We ran PBEsol on r2SCAN geometries on sodium interstitial in amorphous Si3N4 (electron chemical potential at midgap) (remark: not checked against measurements; a learned potential made the glass; the guest binds to a flaw of the glass in some cells) and found that its q of the most stable charge state is 1 e.
We ran DD-PBE0 on r2SCAN geometries on lithium interstitial in amorphous TiO2 (electron chemical potential at midgap) (remark: not checked against measurements; a learned potential made the glass) and found that its q of the most stable charge state is 1 e.